ordered FeSe0.5S0.5 (P-6m2), keeping the Ti2SeS lattice / HSE03 / largest on-site spin moment 3.493 Bohr magnetons